Computed values

Compound; Space group; Case; Functional; Remark; Result
LN-type zinc metastannate; -; substitutional niobium on the tin site, x_Nb = 25%; optB88-vdW; doubtful: the moment doesn't fit the electron count, so bands are partly filled on this k-mesh; "total spin magnetic moment of the cell 0.871 μ_B; maximum site-projected spin moment 0.472 μ_B"
V2GeO6; C2/m; (100) surface, 6.9 Å film; HSE06 hybrid DFT; doubtful; calculated bandgap energy 2.0 eV
(100) SrZnOTe surface; Cmc2_1, orthorhombic; 10.6 Å thick film; r2SCAN meta-GGA; -; surface formation energy 0.5 J m-2
Ti2Co3Pt3; R-3m, rhombohedral; -; optB88-vdW; -; magnetic moment 0.3 Bohr magnetons per atom